Computed values

According to transition-state theory on ωB97M-V//r2SCAN+rVV10, the reaction O-H* + Ru(EtCp)(dmpd) → O-Ru(dmpd)* + EtCpH (Ru(EtCp)(dmpd) = (2,4-dimethylpentadienyl)(ethylcyclopentadienyl)ruthenium) on OH-terminated amorphous HfO₂ (6.7 OH nm⁻²) (A = 1.19 nm², P = 10 Pa) (remark: r2SCAN+rVV10 missed its lab check on sticking probabilities; crowded by its periodic images; one patch of a glass that a learned potential made; with estimated vibrations) has a log10 of the rate constant of the reaction from the adsorbed state in s⁻¹ (250 °C) of -11.9.

According to transition-state theory on rev-vdW-DF2//r2SCAN+rVV10, the reaction SiHCl3 → SiHCl2* + Cl* on OH-terminated amorphous Al₂O₃ (7.2 OH nm⁻²) (A = 1.11 nm², P = 10 Pa) (remark: this method missed its lab check on sticking probabilities; includes a surface proton's move; one patch of a glass that a learned potential made; other bonds change too; the slab has a lower form; with estimated vibrations) has a log10 of the rate constant of the reaction from the adsorbed state in s⁻¹ (250 °C) of 10.5.

According to transition-state theory on HSE06-D3(BJ)//r2SCAN+rVV10, the reaction O-H* + Hf(MeCp)2Me(OMe) → O-Hf(MeCp)2Me* + MeOH (Hf(MeCp)2Me(OMe) = methoxo(methyl)bis(methylcyclopentadienyl)hafnium) at a full inhibitor layer of acetic acid (bound by AcOH + OH* → C2H3O2* + H2O; 3.4 per nm²) on OH-terminated amorphous SiO₂ (4.1 OH nm⁻²) (A = 1.45 nm², P = 10 Pa) (remark: not checked against measurements; a spectator ligand has slipped on or left its metal; from a constrained structure, not a true saddle; one patch of a glass that a learned potential made; the slab has a lower form; with estimated vibrations) has a log10 of the rate constant of the reaction from the adsorbed state in s⁻¹ (250 °C) of -10.7.

At the transition-state theory on rev-vdW-DF2//r2SCAN+rVV10 level, the reaction Zr(NMe2)4 → Zr(NMe2)3* + NMe2* (Zr(NMe2)4 = tetrakis(dimethylamido)zirconium) on bare copper(111) (A = 0.88 nm², P = 10 Pa) (remark: this method missed its lab check on sticking probabilities; crowded by its periodic images) shows a log10 of the rate constant of the reaction from the adsorbed state in s⁻¹ (250 °C) of 7.1.

At the transition-state theory on optB88-vdW//r2SCAN+rVV10 level, the reaction [C8H10N]* + Ru(EtCp)2 → EtCp* + [C8H10N]Ru(EtCp)* (Ru(EtCp)2 = bis(ethylcyclopentadienyl)ruthenium) at a full inhibitor layer of N,N-dimethylaniline (bound by PhNMe2 → C8H10N* + ½ H2; 2.2 per nm²) on bare TiN(100) (1.78 nm² cell, gas at 10 Pa) (remark: not checked against measurements; from a constrained structure, not a true saddle; its electronic state is in doubt; with estimated vibrations) shows a log10 of the rate constant of the reaction from the adsorbed state in s⁻¹ (250 °C) of -52.4.

According to transition-state theory on rev-vdW-DF2//r2SCAN+rVV10, the reaction Mo(NMe2)4 → Mo(NMe2)3* + NMe2* (Mo(NMe2)4 = tetrakis(dimethylamido)molybdenum) at a full inhibitor layer of bis(dimethylamino)dimethylsilane (bound by SiMe2(NMe2)2 → SiC4H12N* + C2H6N*; 1.3 per nm²) on bare tungsten(110) (A = 1.48 nm², P = 10 Pa) (remark: not checked against measurements; the inhibitors move aside, over an unknown barrier; with estimated vibrations) has a log10 of the rate constant of the reaction from the adsorbed state in s⁻¹ (250 °C) of -15.0.

At the transition-state theory on HSE06-D3(BJ)//r2SCAN+rVV10 level, the reaction Mo(CO)6 → MoC6O6(NH2)* (in which the surface's Si-N bond parts, with what it took from the surface in brackets) at a full inhibitor layer of benzotriazole (bound by benzotriazole + NH2* → C6H4N3* + NH3; 3.4 per nm²), less one molecule per cell, on amorphous Si₃N₄ film surface with NH₂ and NH site densities of 4.3 and 4.3 nm⁻², respectively (A = 1.16 nm², P = 10 Pa) (remark: not checked against measurements; from a constrained structure, not a true saddle; its edge-sharing tetrahedra may be unusually reactive; one patch of a glass that a learned potential made; the slab has a lower form; with estimated vibrations) shows a log10 of the rate constant of the reaction from the adsorbed state in s⁻¹ (250 °C) of -23.8.

According to transition-state theory on rev-vdW-DF2//r2SCAN+rVV10, the reaction HfCp(NMe2)3 → Hf(C5H5)(NMe2)2* + NMe2* (HfCp(NMe2)3 = (cyclopentadienyl)tris(dimethylamido)hafnium) at a full inhibitor layer of thiophene (bound by thiophene → C4H4S*; 2.5 per nm²) on bare ruthenium(0001) (A = 1.57 nm², P = 10 Pa) (remark: not checked against measurements; with estimated vibrations) has a log10 of the rate constant of the reaction from the adsorbed state in s⁻¹ (250 °C) of -12.6.